First-principles data

We ran HSE12s+SOC on the (010) surface plane of CuPdCa<sub>3</sub> (space group No. 11) (film thickness 6.3 Å) (remark: doubtful: it includes the strain energy of another functional's geometry) and found that its surface energy per unit area is 0.64 J/m².
We ran WC on a (010) film of KLi2Sb (about 14 Å thick (on the ordered crystal's own axes), with In for the outermost Li) and found that its VBM depth below vacuum is 3.95 eV.
We ran hybrid DFT (HSE06) on a Zn substitutional on In (ZnIn) (next to 8 In, 2 La and 2 Y) in In<sub>6</sub>YLa (space group No. 123) (1-in-24 replacement) and found that its DOS within ~0.4 eV of E<sub>F</sub> is 0.391 states/eV per atom.
We ran MACE-MPA-0 (machine-learned potential) on Zr incorporated on the Sr sublattice (Zr_Sr) in Sr2CaInN (strontium calcium indium nitride) (space group P4/mmm) (substitution level 1/16) and found that its substitution energy is -1.49 eV.
We ran hybrid DFT (HSE06) on PtZnLa<sub>2</sub>O<sub>6</sub> (space group No. 148) and found that its computed minimum direct band gap is 3.526 eV.
When a neutral Ga-on-As antisite (site 1 of 6) in In6GaPAs6 (space group R3m) (42-atom cell) is calculated with DFT (LDA) (remark: doubtful), the cell spin magnetic moment is 0.242 Bohr magnetons and the largest atomic spin magnetic moment is 0.069 Bohr magnetons.
We ran DFT (r2SCAN) on the (110) surface plane of ZnCo<sub>2</sub>Si (space group No. 225) (film thickness 3.9 Å) and found that its surface energy per unit area is 1.93 J/m².
When a neutral vacant Ge site (VGe) (site 2 of 7) in Sn<sub>5</sub>Si<sub>2</sub>Ge<sub>7</sub> (space group No. 160) (42-site supercell) is calculated with hybrid DFT (HSE06) (remark: doubtful: a label or description may not fit the structure that was computed), the DOS within ~0.4 eV of E<sub>F</sub> is 0.164 states/eV per atom.
We ran DFT (PBEsol) on a neutral vacant F site (VF) (site 1 of 2) in PbGe<sub>2</sub>F<sub>6</sub> (space group No. 12) (36-site supercell) and found that its computed width of the largest electronic gap close to E<sub>F</sub> is 1.446 eV and its computed ε(lowest unoccupied) − ε(highest occupied) is 0.645 eV.
We ran DFT (PBEsol) on WCo2Ni (space group I4/mmm) and found that its DOS within ~0.4 eV of E<sub>F</sub> is 1.154 states/eV per atom, its Hill-averaged shear modulus G<sub>H</sub> is 135.6 GPa, its Young's modulus (Voigt–Reuss–Hill average) is 353.0 GPa, its elastic stiffness c11 is 406.9 GPa, its elastic stiffness c12 is 240.2 GPa and its elastic stiffness c13 is 238.4 GPa.
When RuTiScLiO<sub>6</sub> (space group No. 4) is calculated with SevenNet-l3i5 (machine-learned potential) (remark: doubtful: the cell and its end members may not have kept one structure), the ΔE<sub>mix</sub> vs. Pmc21 LiScTi<sub>2</sub>O<sub>6</sub> and Pmc21 LiScRu<sub>2</sub>O<sub>6</sub> is 25.61 meV atom⁻¹.
When a Cd substitutional on Zn (CdZn) in ZnPtSr (space group No. 62) (25% Cd doping) is calculated with DFT (LDA), the DOS within ~0.4 eV of E<sub>F</sub> is 0.352 states/eV per atom.